First-principles data

## monoclinic Li2NH [P2_1/m, No. 11]
r2SCAN+D3 results
net moment: 0.00 μB/atom

## hexagonal Ti2BeN3 [P6_3mc, No. 186]
r2SCAN+rVV10, from the optical spectrum results
plasma energy of the free electrons: 3.85 eV

## orthorhombic AgC4N3 [Cmcm, No. 63]
r²SCAN results
remark: without LO-TO splitting
top optical phonon: 2310 cm-1

## orthorhombic ZrCdCs2Se4 [Fddd, No. 70]
r2SCAN with independent particles and HSE06's gap results
absorption coefficient at 589 nm: 0.00 per μm

## monoclinic Zn2NO3Cl3 [C2, No. 5]
r2SCAN+rVV10 results
computed band gap: 4.18 eV

## monoclinic Sr2CO6Se [Pm, No. 6]
PBEsol results
density: 4.30 g/cm³

## orthorhombic BiI2Cl [Imm2, No. 44]
r2SCAN, averaged at 300 K results
mean hole mass: 1.40 mₑ

## monoclinic TlI3 [C2/m, No. 12]
derived from perturbation theory for the dielectric response (r2SCAN) results
birefringence within the layers: 2.519